| formula | symmetry | theory | remark | result |
|---|---|---|---|---|
| 2H-MoTe2 | P63/mmc | DFT-r2SCAN | - | largest principal effective mass of holes 1.90 m_e; energy separation to the next band at the valence band maximum 0.44 eV; smallest splitting between the lowest and next conduction bands near the conduction band minimum 0.46 eV; minimum splitting between the top two valence bands near the VBM 0.02 eV; electron effective mass averaged in the layer plane from r2SCAN 0.55 m_e |
| rock-salt MnO | Fm$\bar{3}$m | DFT-r2SCAN | - | largest principal effective mass of holes 1.43 m_e; energy separation to the next band at the valence band maximum 0.00 eV; smallest splitting between the lowest and next conduction bands near the conduction band minimum 1.62 eV; minimum splitting between the top two valence bands near the VBM 0.00 eV; energy of the lowest opposite-spin conduction state above the conduction band minimum 0.00 eV; energy separation between the VBM and the opposite-spin valence band edge 0.00 eV |
| SnPb$_{3}$Se$_{3}$I$_{2}$ | P3m1 | r2SCAN+rVV10 | - | largest principal effective mass of holes 0.57 m_e; energy separation to the next band at the valence band maximum 0.72 eV; smallest splitting between the lowest and next conduction bands near the conduction band minimum 0.69 eV; minimum splitting between the top two valence bands near the VBM 0.51 eV; mean valence-band hole mass parallel to the layers 0.19 m_e |
| PdAg$_{2}$I$_{4}$ | Cmce | r2SCAN+rVV10 | - | largest principal effective mass of holes 0.84 m_e; energy separation to the next band at the valence band maximum 0.34 eV; smallest splitting between the lowest and next conduction bands near the conduction band minimum 0.00 eV; minimum splitting between the top two valence bands near the VBM 0.26 eV; max(m$_{e}$*, m$_{h}$*) over all directions 1.88 m_e; heavier of the conduction- and valence-band DOS masses 4.21 m_e |
| Al$_{5}$Lu$_{3}$C$_{6}$ | P31m | r2SCAN+rVV10 | - | largest principal effective mass of holes 0.99 m_e; energy separation to the next band at the valence band maximum 0.09 eV; smallest splitting between the lowest and next conduction bands near the conduction band minimum 0.90 eV; minimum splitting between the top two valence bands near the VBM 0.02 eV; limited DOS effective mass of electrons 1.45 m_e |
| chalcopyrite InAgTe$_{2}$ | - | r2SCAN+rVV10 | - | largest principal effective mass of holes 0.52 m_e; energy separation to the next band at the valence band maximum 0.10 eV; smallest splitting between the lowest and next conduction bands near the conduction band minimum 1.49 eV; minimum splitting between the top two valence bands near the VBM 0.03 eV; energy of the lowest opposite-spin conduction state above the conduction band minimum 0.00 eV; energy separation between the VBM and the opposite-spin valence band edge 0.00 eV |
| Ga$_{2}$GeS$_{4}$ | P2 | r2SCAN+rVV10 | - | largest principal effective mass of holes 1.54 m_e; energy separation to the next band at the valence band maximum 1.45 eV; smallest splitting between the lowest and next conduction bands near the conduction band minimum 0.46 eV; minimum same-k energy spacing between the topmost valence band and the next near the valence band maximum 1.11 eV |
| kyawthuite (BiSbO$_{4}$) | C2/c | DFT-r2SCAN | - | largest principal effective mass of holes 9.98 m_e; energy separation to the next band at the valence band maximum 0.26 eV; smallest splitting between the lowest and next conduction bands near the conduction band minimum 0.74 eV; minimum splitting between the top two valence bands near the VBM 0.10 eV; average effective mass of the heavier carrier 2.52 m_e; heavier-to-lighter carrier mean effective mass ratio 3.34 |
| ReLi$_{2}$Na$_{3}$O$_{6}$ | C2/m | DFT-r2SCAN | or more | largest principal effective mass of holes 50 m_e |
| BaAl2Te4 | I422 | r2SCAN+rVV10 | - | largest principal effective mass of holes 1.01 m_e; density of states effective mass of holes m$_{dh}$ 1.02 m_e; energy separation to the next band at the valence band maximum 0.11 eV; minimum splitting between the top two valence bands near the VBM 0.00 eV |
| Ga$_{2}$CaSiO$_{6}$ | P2$_{1}$/c | DFT-r2SCAN | - | largest principal effective mass of holes 7.35 m_e; energy separation to the next band at the valence band maximum 0.18 eV; smallest splitting between the lowest and next conduction bands near the conduction band minimum 1.98 eV; minimum splitting between the top two valence bands near the VBM 0.00 eV; energy of the lowest opposite-spin conduction state above the conduction band minimum 0.00 eV; energy separation between the VBM and the opposite-spin valence band edge 0.00 eV |
| LiBaP | P63/mmc | r2SCAN+rVV10 | - | largest principal effective mass of holes 0.64 m_e; energy separation to the next band at the valence band maximum 0.02 eV; smallest splitting between the lowest and next conduction bands near the conduction band minimum 0.26 eV; minimum splitting between the top two valence bands near the VBM 0.00 eV; complexity factor N$_{v}$*K* for holes 1.6 |